DFT results

Task: estimate the PET-OMat-S+D3(BJ) (machine-learned potential) result for V_Mo× (next to 6 S) in ordered MoSSe0.5Te0.5 (space group P3m1) (vs. pure elements, 24 atoms/cell).
Answer: energy of formation 6.19 eV

Task: estimate the HSE06 result for the (001) surface of rock-salt PbTe (space group Fm-3m) (19.3 Å film).
Answer: electron affinity (EA) 3.48 eV
As measured, PbTe (cubic, Fm-3m) has an electron affinity of 4.6 eV (298 K).

Task: estimate the rVV10 result for Hf3MoN4 (space group Pmn2_1).
Answer: calculated bandgap 0.00 eV

Task: estimate the PBE result for P_C in zirconium carbosulfide MAX phase (1 of 8 replaced) (remark: doubtful: it includes the strain energy of another functional's geometry).
Answer: energy of substitution 0.28 eV

Task: estimate the r2SCAN result for Bi_Pb in Li3Pb (space group Fm-3m) (1 of 8 replaced) (remark: doubtful: it includes the strain energy of another functional's geometry).
Answer: energy of substitution -0.79 eV

Q: What does PBEsol give for corundum-type indium oxide (space group R-3c)?
A: The calculated largest E_g near the Fermi energy is 0.868 eV and the calculated energy gap between occupied and unoccupied states is 0.868 eV.
Experiment gives it a band gap of 3.0 eV (corundum type, approximate).

Q: What does optB88-vdW give for a sheet of Ni2SeTe (space group R3m) (2 layers)?
A: The electronic density of states near the Fermi level (within about 0.2 eV) is 0.821 states/eV per atom.

Task: estimate the PBEsol result for Ca2NbTiO6 (space group P4/mmm).
Answer: heat of formation -3.05 eV/atom

Task: estimate the HSE06@PBE result for the (1 0 0) surface plane of ordered GaSe0.5S0.5 (space group Pmn2_1) (3.7 Å thick layer).
Answer: calculated minimum direct band gap 2.232 eV

Task: estimate the PBE+D3 result for the (11-20) surface of LaLuO3 (space group P3m1) (3.8 Å film).
Answer: ionization energy 4.41 eV

Q: What does PBEsol give for the (1 1 0) surface plane of β1-NiZn (11.3 Å thick layer)?
A: The electronic density of states near the Fermi level (within about 0.2 eV) is 0.395 states/eV per atom.

Q: What does HSE06@PBE give for HfWN2O2 (space group Pc)?
A: The calculated bandgap is 2.00 eV.

Q: What does AM05 give for TiSn3O8 (space group C222) (remark: doubtful: it includes the strain energy of another functional's geometry)?
A: The energy of mixing ΔE_mix (reference states: SnO2 and TiO2, both in space group I41/amd) is 15.74 meV per atom.

Q: What does PBE+D3(BJ) give for a freestanding sheet of WSSe (space group Cm) (1 layer thick)?
A: The electron affinity (EA) is 3.63 eV.

Task: estimate the PBEsol result for the (0001) surface plane of C40 vanadium disilicide (space group P6_422) (6.3 Å thick layer).
Answer: surface energy per unit area 2.40 J/m2

Q: What does MACE-MPA-0 (machine-learned potential) give for Ru_Os in SrCaOsH6 (space group F-43m) (1 of 4 replaced)?
A: The energy of substitution is -0.15 eV.